{"formula": "Mg₂Si₂AsP₃", "sg": "C2", "xc": "G0W0 with spin-orbit coupling", "computed energy band gap [eV]": 2.3}
{"formula": "SnPdPr₂O₇", "sg": "Imma", "xc": "GGA-PBEsol", "G [GPa]": 85, "elastic modulus [GPa]": 219}